rev-vdW-DF2 run on clean β-Ga₂O₃(010), ordered monolayer of the thiol C6H6S (R-SH → RS* + H*, R = phenyl, H* on a surface anion), 2.91 molecules per nm², 2 per cell (remark: this kind of calculation missed its lab check; such tilts were far too large) finished: mean θ_tilt (tail axis to surface normal) = 50 °
rev-vdW-DF2 run on bare tetragonal SrTiO3(001), SrO-ended, ordered monolayer of the alcohol C18H38O (R-OH → RO* + H*, R = octadecyl, H* on a surface anion), 4.95 molecules per nm², 3 per cell (remark: this kind of calculation missed its lab check; such tilts were far too large) finished: mean θ_tilt (tail axis to surface normal) = 31 °
rev-vdW-DF2 run on Si(111), with one OH on each top Si atom, ordered monolayer of the silanetriol C12H28O3Si (O-H* + R-Si(OH)3 → O-Si(OH)2R* + H2O, R = dodecyl), 3.13 molecules per nm², 2 per cell (remark: this kind of calculation missed its lab check; such tilts were far too large; the silanes aren't cross-linked) finished: mean θ_tilt (tail axis to surface normal) = 57.5 °
rev-vdW-DF2 run on bare TiN(100) surface, ordered monolayer of the phosphonic acid C18H39O3P (R-PO(OH)2 → RPO3H* + ½ H2, R = octadecyl), 4.48 molecules per nm², 2 per cell (remark: this kind of calculation missed its lab check; such tilts were far too large) finished: mean θ_tilt (tail axis to surface normal) = 40 °